InTa3 in P4/mmm, No. 123, under biaxial strain of -2.4% in the (100) plane / HSE06 / cell volume per atom 18 Å³/atom